Mg2In3 (R-3m), -1.5% biaxial strain in the (11-20) plane by SevenNet-0 (machine-learned potential) => strain energy 0.947 meV/atom, avg. in-plane stress (+ = tension) -0.409 GPa
La5AgS8 (I-4), +1.6% biaxial strain in the (100) plane by HSE06 => mean atomic volume 24.0 A^3/atom